single Zn interstitial in H-free a-SiOC containing 9% C, q = 0, average of the lowest-energy sites of the cells / DD-PBE0 on r2SCAN geometries (remark: not checked against measurements; the glass is a bond-switching model) / solution energy (atomic Zn reference) -0.32 eV
amorphous Ta₂O₅ with one added Mo atom, charge state q = +1, electron chemical potential at midgap, average over the cells' most stable sites / DD-PBE0 on r2SCAN geometries (remark: not checked against measurements; a learned potential made the glass) / solution energy (atomic Mo reference) -4.27 eV